DFT results

Calculations on the copper gold tantalum selenide CuAu₂TaSe₄ in P-42m with r²SCAN yield a shear modulus of 19 GPa and a Young's modulus of 47 GPa.

Calculations on In₂TeSe₄ in I4/m with r2SCAN+rVV10 yield a shear modulus of 18 GPa and a Young's modulus of 44 GPa.

Calculations on SrLaAlSiO₆ in F-43m with r²SCAN yield a shear modulus of 147 GPa and a Young's modulus of 359 GPa.

With r2SCAN+rVV10, we obtain for CdAl₂SiP₄ in I-42m a shear modulus of 47 GPa and a Young's modulus of 120 GPa.

Calculations on MgSb₂Se₄ in Pnma with r²SCAN yield a shear modulus of 15 GPa and a Young's modulus of 39 GPa.

Calculations on MoSi2N4 in P63/mmc with r²SCAN yield a shear modulus of 80 GPa and a Young's modulus of 193 GPa.

With r²SCAN, we obtain for the barium lanthanum titanium oxide Ba₁₃La₂Ti₁₆O₄₈ in R3m a shear modulus of 53 GPa and a Young's modulus of 139 GPa.

With r2SCAN+rVV10, we obtain for In₅Se₂S₄ in R-3m a shear modulus of 17 GPa and a Young's modulus of 46 GPa.

Calculations on Tl₂MgNiAl₁₀F₃₆ in P-1 with r²SCAN yield a shear modulus of 56 GPa and a Young's modulus of 126 GPa.

With r²SCAN, we obtain for WC-type ZrS a shear modulus of 92 GPa and a Young's modulus of 229 GPa.

Calculations on the barium cadmium sulfide BaCd₄S₅ in P-4m2 with r2SCAN+rVV10 yield a shear modulus of 18 GPa and a Young's modulus of 49 GPa.

Calculations on Sc₂SeS in P6₃/mmc with r²SCAN yield a shear modulus of 58 GPa and a Young's modulus of 146 GPa.

With r²SCAN, we obtain for the zinc hafnium zirconium nitride Zn₂HfZrN₄ in Pmc2₁ a shear modulus of 48.1 GPa and a Young's modulus of 130 GPa.

With r2SCAN+D4, we obtain for Ag(C₃H₄N₂)₂(BF₄) in P-1 a shear modulus of 4 GPa and a Young's modulus of 10 GPa.

With r2SCAN+rVV10, we obtain for MgZnGe₂As₄ in Pc a shear modulus of 34 GPa and a Young's modulus of 88 GPa.

Calculations on intermetallic LiNi₃ in Pm-3m with r²SCAN yield a shear modulus of 61 GPa and a Young's modulus of 160 GPa.

With PBEsol, we obtain for intermetallic Ti₂Nb₂V₃Zn₅ in P-6m2 a shear modulus of 68 GPa and a Young's modulus of 177 GPa.

Calculations on the hafnium telluride HfTe in P-6m2 with r²SCAN yield a shear modulus of 61 GPa and a Young's modulus of 153 GPa.

Calculations on the yttrium copper telluride YCuTe₂ in P3m1 with r²SCAN yield a shear modulus of 26 GPa and a Young's modulus of 68 GPa.

Calculations on intermetallic Y₂InBi₃ in P-3m1 with r²SCAN yield a shear modulus of 21 GPa and a Young's modulus of 56 GPa.

Calculations on W2OsN in P63/mmc with r²SCAN yield a shear modulus of 224 GPa and a Young's modulus of 564 GPa.

Calculations on the barium lanthanum silver selenide Ba₂LaAg₅Se₆ in C2/m with r2SCAN+rVV10 yield a shear modulus of 21 GPa and a Young's modulus of 55 GPa.

With r²SCAN, we obtain for KBaTiNbO₆ in R3m a shear modulus of 45 GPa and a Young's modulus of 120 GPa.

Calculations on intermetallic ZrRhCuSn in F-43m with r2SCAN+rVV10 yield a shear modulus of 30 GPa and a Young's modulus of 86 GPa.